Simulation summary

DFT-HSE06 gives CaAgRhH6 (F-43m) (+0.75% uniaxial strain along [001]) a computed direct band gap of 4.640 eV. DFT-HSE06 predicts that LuS2 (C2/m) has a computed direct band gap of 3.138 eV. WC predicts that monoclinic BaPb<sub>4</sub>SnS<sub>6</sub> (C2/m) has a harmonic mean of the directional hole effective masses of 0.385 m_e and a mixing enthalpy with respect to C2/m Ba<sub>5</sub>SnS<sub>6</sub> and C2/m Pb<sub>5</sub>SnS<sub>6</sub> of 0.849 meV/atom. DSH gives tetragonal CsKSe (P4/nmm) (in the unit cell of CsKS) a computed energy band gap of 4.3 eV. DFT-PBEsol predicts that orthorhombic HfTaNbAl<sub>9</sub> (Fmm2) has a minimum optical phonon frequency ω<sub>min</sub> at the Γ point (imaginary modes negative) of 100.9 cm^-1, a total EPC strength λ of 0.160 and an electron mean free path λ (300 K) of 15.19 nm. SevenNet-l3i5 (machine-learned potential) predicts that monoclinic Ta<sub>3</sub>VC<sub>2</sub>Si<sub>2</sub> (Pm) has a minimum optical phonon frequency ω<sub>min</sub> at the Γ point (imaginary modes negative) of 100.1 cm^-1. BEEF-vdW gives Mo2GeSi3 (Pmm2) (on the lattice of Ti2GeSi3) an electronic density of states near the Fermi level (within about 0.2 eV) of 0.360 states/eV per atom. r²SCAN+D4 gives monoclinic Ba<sub>2</sub>LaBiO<sub>6</sub> (C2/m) (ε_[010] = -4.5%, uniaxial) a computed energy band gap of 2.7 eV. In the lab, unstrained Ba2LaBiO6 (monoclinic double perovskite, C2/m) shows an optical gap of 1.77 eV (powder, diffuse reflectance). vdW-DF3-opt1 gives tetragonal Ti<sub>2</sub>N<sub>2</sub>O (I4/mmm) an atomic volume of 14 A^3/atom. DFT-r2SCAN predicts that orthorhombic Au<sub>6</sub>LiAg (Cmmm) (+1.5% strain along [010], no Poisson relaxation) (remark: without LO-TO splitting) has a highest Γ-point phonon frequency of 262 cm^-1. DFT-PBEsol gives cubic ScHfRuCo (F-43m) an electronic density of states near the Fermi level (within about 0.2 eV) of 0.421 states/eV per atom, an average band velocity magnitude at E<sub>F</sub> of 3.885 10⁵ m/s, a shear modulus (VRH average) of 79.71 GPa, an isotropic Young's modulus in the Voigt–Reuss–Hill (VRH) scheme of 207.2 GPa, a single-crystal elastic constant C11 of 298.7 GPa and a single-crystal elastic constant C12 of 109.3 GPa. DFT (LDA) predicts that CuAu3I4 (P-43m) (remark: doubtful: it includes the strain energy of another functional's geometry) has a mixing enthalpy with respect to F-43m CuI and F-43m AuI of 0.201 meV/atom. LAK gives monoclinic Na<sub>2</sub>In<sub>3</sub>Br<sub>5</sub> (C2/m) (remark: doubtful: it includes the strain energy of another functional's geometry) a formation energy per atom of -1.4 eV/atom. DFT-PBEsol predicts that VPt3 (Pm-3m) (remark: without LO-TO splitting) has a highest Γ-point phonon frequency of 186 cm^-1. DFT-PBEsol predicts that AlGa2PAs2 (I-4m2) (+3% uniaxial strain along [100], other dimensions held) (remark: without LO-TO splitting) has a highest Γ-point phonon frequency of 373 cm^-1. B1WC predicts that monoclinic ordered Sn<sub>0.5</sub>Ge<sub>0.5</sub>Te (Pm) has an atomic volume of 29 A^3/atom.